DFT results

r2SCAN predicts that Pr4Zn3Si5 in #187 has a resistivity at 300 K of a square wire 8 nm wide in r2SCAN of 65.1 μΩ cm.